| crystal | symmetry | case | theory | remark | result |
|---|---|---|---|---|---|
| Sc5Si3 | P63/mcm | neutral missing Si atom (v(Si)), Si-rich | r²SCAN | - | energy of formation 3.18 eV |
| Mo2PrTlO8 (100) surface | P4/nnc | outermost layer 2 O, subsurface 2 O and TlPrMo2 | r²SCAN | - | outward shift δz of outer O atoms with respect to mid-slab -0.01 Å |
| CrMgO4 | Cmcm | P at the Cr position (P(Cr)) | r2SCAN with HSE06 band edges | further charges may be stable | acceptor ionization energy (0/−) 1.99 eV; acceptor level (0/−) below E_c 1.80 eV |
| LiClO4·3H2O (11-20) surface | P63mc | outermost layer a half-occupied layer of H, subsurface a half-occupied layer of H and O, from the bulk band edges | r2SCAN+rVV10 | - | E_vac − E_CBM 1.21 eV |
| GdV0.75Ti0.25O3 | Pnma | random alloy | r2SCAN+U | - | E_form -3.32 eV/atom |
| TaTi7N8 (100) surface | Fm-3m | outermost layer Ti4N4, subsurface Ti3TaN4 and, on the other side, outermost layer Ti3TaN4, subsurface Ti4N4 | r²SCAN | - | average surface energy 1.50 J/m^2; mean direction-averaged surface stress (tensile positive) 4.0 N/m |
| Ba2BO3Br | P-3m1 | missing Br atom (v(Br)) | r2SCAN with HSE06 band edges | - | donor level (+/0) above E_v 3.13 eV; donor ionization energy (+/0) 1.76 eV; acceptor ionization energy (0/−) 4.36 eV; acceptor level (0/−) below E_c 0.52 eV |
| AlIn3As4 | P-43m | Mg at the Al position (Mg(Al)), in the growth that favours it most | r2SCAN+rVV10 with HSE06 band edges | - | defect formation energy E^f for a mid-gap Fermi level 0.41 eV |